{"formula": "SrCdAsI", "sg": "R-3m", "xc": "r²SCAN+rVV10", "average electron effective mass [m_0]": 0.17}
{"formula": "SrTeCl6", "sg": "R-3", "xc": "r²SCAN+rVV10", "average electron effective mass [m_0]": 1.40}
{"formula": "KHgAsO4", "sg": "I-4, #82", "xc": "r²SCAN", "average electron effective mass [m_0]": 0.56}
{"formula": "C20H14Cl6Hg3N4", "sg": "P-1", "xc": "r²SCAN+rVV10", "average electron effective mass [m_0]": 1.30}
{"formula": "SrLuGe4N7", "sg": "P63mc, #186", "xc": "r²SCAN", "average electron effective mass [m_0]": 0.27}
{"formula": "PtTiS4", "sg": "C2/m, #12", "xc": "r²SCAN+rVV10", "average electron effective mass [m_0]": 0.52}
{"formula": "Sr2CuTaO6", "sg": "Fm-3m", "xc": "r²SCAN", "average electron effective mass [m_0]": 3.00}
{"formula": "SiO2 (silica)", "sg": "Ama2, #40", "xc": "r²SCAN", "average electron effective mass [m_0]": 0.56, "observed": "SiO2 (amorphous): electron mass = 0.5 m_e (film, tunnelling effective mass, thermally grown thin oxide, Fowler-Nordheim tunnelling)"}
{"formula": "Ca2AlCrO5", "sg": "Ima2, #46", "xc": "r²SCAN+U", "average electron effective mass [m_0]": 0.90}
{"formula": "C10H6O2N2F6", "sg": "P-1", "xc": "r²SCAN+rVV10", "average electron effective mass [m_0]": 2.90}
{"formula": "SrInGaF6", "sg": "P312, #149", "xc": "r²SCAN", "average electron effective mass [m_0]": 0.70}
{"formula": "La4Co3FeO12", "sg": "P-1, #2", "xc": "r²SCAN+U", "average electron effective mass [m_0]": 3.70}
{"formula": "C36H44", "sg": "P-1, #2", "xc": "r²SCAN+rVV10", "average electron effective mass [m_0]": 3.60}
{"formula": "Cs3B3O4(OH)4·2H2O", "sg": "Cmc21", "xc": "r²SCAN", "average electron effective mass [m_0]": 0.53}
{"formula": "La3(TeO6)(BO3)", "sg": "P63", "xc": "r²SCAN", "average electron effective mass [m_0]": 1.50}
{"formula": "KAtBr2", "sg": "R-3m, #166", "xc": "r²SCAN+rVV10", "average electron effective mass [m_0]": 0.64}
{"formula": "ZnSiN2 (zinc silicon nitride)", "sg": "I-42d, #122", "xc": "r²SCAN", "average electron effective mass [m_0]": 0.35}
{"formula": "Cs2Mg3Br8", "sg": "C2/m, #12", "xc": "r²SCAN+rVV10", "average electron effective mass [m_0]": 0.40}
{"formula": "Mg30CoCrO32", "sg": "P4/mmm, #123", "xc": "r²SCAN+U", "average electron effective mass [m_0]": 42.00}
{"formula": "C2H2N4O3", "sg": "P21/c, #14", "xc": "r²SCAN+rVV10", "average electron effective mass [m_0]": 6.80}
{"formula": "C12H10N4O3", "sg": "P-1", "xc": "r²SCAN+rVV10", "average electron effective mass [m_0]": 4.10}
{"formula": "Ra2HgSn", "sg": "Fm-3m", "xc": "r²SCAN", "average electron effective mass [m_0]": 0.13}
{"formula": "MgBe2Br6", "sg": "C2/c, #15", "xc": "r²SCAN+rVV10", "average electron effective mass [m_0]": 0.39}
{"formula": "RbBaHgBi", "sg": "F-43m", "xc": "r²SCAN+rVV10", "average electron effective mass [m_0]": 0.20}